DFT results

At the LDA level, SnSi2Ge3 (Imm2) (remark: doubtful: the gap is so narrow that the bands may be inverted) shows a hole effective mass (harmonic mean over directions) of 0.114 m₀.

According to PBEsol, BaSr2Hf3O9 (No. 164) (using the BaSr2Ti3O9 cell parameters) has a hole effective mass (harmonic mean over directions) of 0.548 m₀.

At the PBE level, LiCNS (No. 186) shows a hole effective mass (harmonic mean over directions) of 1.698 m₀, a G_VRH of 5.28 GPa, a Young's modulus (Voigt–Reuss–Hill average) of 14.13 GPa, an elastic modulus C11 of 16.05 GPa and an elastic modulus C12 of 9.96 GPa.

According to LDA, Sr2HfZrO6 (No. 14) (+1.6% (001) biaxial strain) (remark: doubtful) has a hole effective mass (harmonic mean over directions) of 6.364 m₀.

At the PBE level, BiTaSe4 (I41/a) shows a hole effective mass (harmonic mean over directions) of 0.505 m₀ and a relative total energy (Cmmm phase taken as zero) of 6.32 meV atom⁻¹.

According to SCAN, GaKO2 (P63/mmc) has a hole effective mass (harmonic mean over directions) of 1.806 m₀.

At the PBEsol level, GeHfO4 (No. 187) (remark: doubtful) shows a hole effective mass (harmonic mean over directions) of 2.849 m₀.

According to PBE, CsRbCd2F6 (No. 225) (+2% [111] uniaxial strain) (remark: doubtful) has a hole effective mass (harmonic mean over directions) of 1.023 m₀.

At the PBE level, BaSrHfTiO6 (No. 8) (+2% [001] uniaxial strain) (remark: doubtful) shows a hole effective mass (harmonic mean over directions) of 1.391 m₀.

According to PBE, Hf2ZrTiO8 (No. 21) (+1% (001) biaxial strain) (remark: doubtful) has a hole effective mass (harmonic mean over directions) of 2.302 m₀.

According to PBE+rVV10L, K2NaAsCl6 (No. 225) (under 1 GPa) has a hole effective mass (harmonic mean over directions) of 2.178 m₀.

At the PBE level, Cu2Cd3P10 (R3m) (remark: doubtful) shows a hole effective mass (harmonic mean over directions) of 0.472 m₀.

According to PBEsol, InGaO3 (R32) (+2% biaxial strain in the (0001) plane) (remark: doubtful) has a hole effective mass (harmonic mean over directions) of 2.507 m₀.

At the PBEsol level, Mg2Zn3O5 (No. 160) shows a hole effective mass (harmonic mean over directions) of 0.722 m₀.

According to PBE+D3(BJ), WMo3S3Se5 (P3m1) (+2.4% biaxial strain in the (0001) plane) has a hole effective mass (harmonic mean over directions) of 0.778 m₀, a strain energy per atom of 15.45 meV atom⁻¹ and a direction-averaged in-plane stress σip (positive for tension) of 5.412 GPa.

According to r2SCAN, an atomically thin sheet of Sn2NBr has a hole effective mass (harmonic mean over directions) of 0.684 m₀.